crystal & symmetry & functional & result \\
\hline
In$_{5}$N$_{2}$P$_{3}$ & R3m & DFT (PBEsol) & lowest zone-center optical phonon frequency (negative if imaginary) 35.89 cm⁻¹ \\
Ca$_{2}$Cu$_{4}$S$_{3}$Se & Cm & DFT (PBEsol) & lowest zone-center optical phonon frequency (negative if imaginary) 63.29 cm⁻¹ \\
Nb$_{2}$Sb$_{3}$Ta & Imm2 & MACE-MPA-0 (machine-learned potential) & lowest zone-center optical phonon frequency (negative if imaginary) 44.84 cm⁻¹ \\
Al$_{3}$As$_{2}$In$_{2}$Sb$_{3}$ & Imm2 & DFT (PBEsol) & lowest zone-center optical phonon frequency (negative if imaginary) 36.74 cm⁻¹ \\
MgPtSn & F-43m & DFT-LDA & lowest zone-center optical phonon frequency (negative if imaginary) 149.8 cm⁻¹ \\
Ir2InPb & P4/mmm & DFT (PBEsol) & lowest zone-center optical phonon frequency (negative if imaginary) 64.38 cm⁻¹ \\
Al$_{3}$NiPtRu & P4mm & DFT (PBEsol) & lowest zone-center optical phonon frequency (negative if imaginary) 96.20 cm⁻¹; phonon-limited in-plane resistivity ρ$_{ab}$ at room temperature 10.21 μΩ cm; c-axis ρ$_{e}$-ph at room temperature 15.72 μΩ cm; electron-phonon coupling strength λ 0.310; mean free path of electrons at room temperature 17.70 nm \\
AgIn$_{2}$Ni$_{2}$Pd & Cmmm & DFT (PBEsol) & lowest zone-center optical phonon frequency (negative if imaginary) 30.05 cm⁻¹ \\
Al$_{2}$Ga$_{2}$InN$_{5}$ & I$\bar{4}$m2 & DFT (PBEsol) & lowest zone-center optical phonon frequency (negative if imaginary) 103.6 cm⁻¹; direction-averaged optical dielectric constant 5.920; average lattice thermal conductivity at room temperature 67.43 W/(m·K); 300 K lattice thermal conductivity (LTC) transverse to the c axis 84.16 W/(m·K); mean phonon thermal conductivity κ$_{ph}$ at room temperature, excluding phonon-isotope scattering 71.22 W/(m·K); long-wavelength refractive index n$_{∞}$ averaged over polarisation directions 2.433 \\
CuGa2AsS2 & I-4m2, tetragonal & PET-OMAD-S (machine-learned potential) & lowest zone-center optical phonon frequency (negative if imaginary) 67.68 cm⁻¹ \\
Ca3N2 & P63/mmc & DFT (PBEsol) & lowest zone-center optical phonon frequency (negative if imaginary) 83.62 cm⁻¹ \\
GeInNaO$_{4}$ & I$\bar{4}$ & r2SCAN meta-GGA & lowest zone-center optical phonon frequency (negative if imaginary) 132.9 cm⁻¹; direction-averaged optical dielectric constant 2.892; long-wavelength refractive index n$_{∞}$ averaged over polarisation directions 1.701; signed birefringence (n$_{ε}$ − n$_{ω}$) 0.068 \\